Simulation summary

When a Hf substitutional on Mg in MgO (charge-state-specific ground-state geometry) is calculated with HSE06 (remark: not checked against measurements), the Ω_rel for q = +2 with E_F at the valence-band maximum is 9.8 Å3, the relaxation volume ΔV_rel of the +2 charge state, Fermi energy at the conduction band edge is 30.4 Å3, the linear strain dependence of the formation energy under in-plane biaxial tension on (001), defect charge +2, Fermi level pinned at the valence band edge is -138 meV/% and the formation energy change per unit tensile strain under [110] uniaxial stress, q = +2, E_F at the valence band maximum is -66 meV/%.
We ran r2SCAN on P on Ta's site in Ta (Im-3m) and found that its ΔV_rel, 216-site supercell is -5.7 Å3, its minimum interatomic distance between the defect atom and Ta is 2.82 Å and its Bader net charge of the phosphorus atom forming the defect is -1.37 e.